Simulation summary

We ran HSE06 on CuMoO4-III (space group P-1) (-1.5% biaxial strain in the (010) plane) (remark: not the ground state) and found that its theoretical bandgap energy is 2.74 eV.

When SnSi3Ge4 (space group R3m) is calculated with optB88-vdW, the density of states N(E) averaged over approximately EF ± 0.2 eV is 0.052 states/eV per atom.